When tetragonal Ag1 Cu1 Hg1 S4 Sn1 in I-4 (biaxial ε_∥ = +1.5%, (100) plane) is calculated with MACE-MPA-0 (machine-learned potential), the energy difference ΔE with respect to the unstrained lattice is 1.292 meV/atom and the average in-plane stress (tensile positive) is 0.587 GPa.